r2SCAN+rVV10 gives one CO molecule in amorphous TiSi2O6 (at one cell's bottleneck, in a ring of 1 Ti, 7 Si and 8 O atoms, centred 1.7 Å from the nearest atom of the undisturbed glass, closest contact O to O 2.58 Å, at the transition state) (remark: a learned potential made the glass) a highest harmonic frequency of the guest (host atoms fixed) of 2150 cm-1, a 2nd highest harmonic frequency of the guest (host atoms fixed) of 280 cm-1, a 3rd highest harmonic vibrational wavenumber of the guest in the rigid glass of 250 cm-1, a 4th highest harmonic vibrational wavenumber of the guest in the rigid glass of 220 cm-1 and a 5th highest harmonic vibrational wavenumber of the guest in the rigid glass of 210 cm-1.

r2SCAN+rVV10 gives one Ar atom in amorphous GeSe network (at one cell's bottleneck, in a ring of 10 Ge and 6 Se atoms, centred 2.32 Å from the nearest atom of the undisturbed glass, closest contact Ar to Se 2.97 Å, at the transition state) (remark: a learned potential made the glass; the top is approximate, as no saddle converged) a highest harmonic frequency of the guest (host atoms fixed) of 190 cm-1 and a 2nd highest harmonic frequency of the guest (host atoms fixed) of 160 cm-1.

r2SCAN+rVV10 predicts that one Xe atom in amorphous GeS2 (at one cell's lowest site, centred 3.81 Å from the nearest atom of the undisturbed glass, closest contact Xe to S 3.88 Å, at rest) (remark: a learned potential made the glass) has a highest harmonic frequency of the guest (host atoms fixed) of 40 cm-1, a 2nd highest harmonic frequency of the guest (host atoms fixed) of 30 cm-1 and a 3rd highest harmonic vibrational wavenumber of the guest in the rigid glass of 30 cm-1.

r2SCAN+rVV10 gives one triplet O2 molecule in amorphous GeSe2 network (transition state with closest guest–host pair O···Se at 2.76 Å, in one cell's bottleneck centred 2.12 Å from the nearest atom of the glass without the guest) (remark: a learned potential made the glass; the search can miss sites where the gas takes an electron or reacts; the top is approximate, as no saddle converged) a highest harmonic frequency of the guest (host atoms fixed) of 1480 cm-1, a 2nd highest harmonic frequency of the guest (host atoms fixed) of 190 cm-1, a 3rd highest harmonic vibrational wavenumber of the guest in the rigid glass of 180 cm-1, a 4th highest harmonic vibrational wavenumber of the guest in the rigid glass of 120 cm-1 and a 5th highest harmonic vibrational wavenumber of the guest in the rigid glass of 90 cm-1.

r2SCAN+rVV10 gives one H2 molecule in amorphous Sc2O3 network (at one cell's bottleneck, in a ring of 4 Sc and 4 O atoms, centred 1.4 Å from the nearest atom of the undisturbed glass, closest contact H to O 1.59 Å, at the transition state) (remark: a learned potential made the glass; bonds of the glass change; for the intact gas, which may also react with the glass; a lower path may be missing) a highest harmonic frequency of the guest (host atoms fixed) of 3540 cm-1, a 2nd highest harmonic frequency of the guest (host atoms fixed) of 1470 cm-1, a 3rd highest harmonic vibrational wavenumber of the guest in the rigid glass of 1070 cm-1, a 4th highest harmonic vibrational wavenumber of the guest in the rigid glass of 830 cm-1 and a 5th highest harmonic vibrational wavenumber of the guest in the rigid glass of 710 cm-1.

r2SCAN+rVV10 gives one H2 molecule in amorphous Na2Si2O5 (at one cell's bottleneck, in a ring of 2 Na, 4 Si and 6 O atoms, centred 2.25 Å from the nearest atom of the undisturbed glass, closest contact H to O 2.10 Å, at the transition state) (remark: a learned potential made the glass; one of the path's saddles is unconfirmed, so the barrier may be too low) a highest harmonic frequency of the guest (host atoms fixed) of 4340 cm-1, a 2nd highest harmonic frequency of the guest (host atoms fixed) of 750 cm-1, a 3rd highest harmonic vibrational wavenumber of the guest in the rigid glass of 620 cm-1, a 4th highest harmonic vibrational wavenumber of the guest in the rigid glass of 460 cm-1 and a 5th highest harmonic vibrational wavenumber of the guest in the rigid glass of 420 cm-1.

r2SCAN+rVV10 predicts that one Ar atom in amorphous La2Si2O7 network (at one cell's bottleneck, in a ring of 3 La, 2 Si and 5 O atoms, centred 1.73 Å from the nearest atom of the undisturbed glass, closest contact Ar to La 2.68 Å, at the transition state) (remark: a learned potential made the glass; bonds of the glass change; one of the path's saddles is unconfirmed, so the barrier may be too low) has a highest harmonic frequency of the guest (host atoms fixed) of 320 cm-1 and a 2nd highest harmonic frequency of the guest (host atoms fixed) of 170 cm-1.

r2SCAN+rVV10 predicts that one H2O molecule in amorphous GeO2 network (transition state with closest guest–host pair H···O at 1.84 Å, in one cell's bottleneck centred 2.43 Å from the nearest atom of the glass without the guest) (remark: a learned potential made the glass; the gas only turns or shifts at the saddle; a lower path may be missing) has a highest harmonic frequency of the guest (host atoms fixed) of 3780 cm-1, a 2nd highest harmonic frequency of the guest (host atoms fixed) of 3660 cm-1, a 3rd highest harmonic vibrational wavenumber of the guest in the rigid glass of 1660 cm-1, a 4th highest harmonic vibrational wavenumber of the guest in the rigid glass of 560 cm-1, a 5th highest harmonic vibrational wavenumber of the guest in the rigid glass of 510 cm-1 and a 6th highest harmonic vibrational wavenumber of the guest in the rigid glass of 270 cm-1.

r2SCAN+rVV10 predicts that one Ar atom in amorphous MgAl2O4 network (at one cell's bottleneck, in a ring of 4 Al, 1 Mg and 5 O atoms, centred 1.12 Å from the nearest atom of the undisturbed glass, closest contact Ar to Al 2.24 Å, at the transition state) (remark: a learned potential made the glass; bonds of the glass change; a lower path may be missing) has a highest harmonic frequency of the guest (host atoms fixed) of 380 cm-1 and a 2nd highest harmonic frequency of the guest (host atoms fixed) of 300 cm-1.

r2SCAN+rVV10 gives one H2O molecule in amorphous SnO2 network (at one cell's bottleneck, in a ring of 5 Sn and 5 O atoms, centred 0.96 Å from the nearest atom of the undisturbed glass, closest contact H to O 1.33 Å, at the transition state) (remark: a learned potential made the glass; bonds of the glass change; for the intact gas, which may also react with the glass; the barrier is only a lower bound for its path) a 7th highest harmonic vibrational wavenumber of the guest in the rigid glass of 550 cm-1 and a 8th highest harmonic vibrational wavenumber of the guest in the rigid glass of 330 cm-1.

r2SCAN+rVV10 predicts that one Ar atom in amorphous SiOₓ with x = 1.5 (modelled as Si44O66) (at one cell's bottleneck, in a ring of 8 Si and 7 O atoms, centred 2.11 Å from the nearest atom of the undisturbed glass, closest contact Ar to O 2.58 Å, at the transition state) (remark: the glass is a bond-switching model) has a highest harmonic frequency of the guest (host atoms fixed) of 250 cm-1 and a 2nd highest harmonic frequency of the guest (host atoms fixed) of 170 cm-1.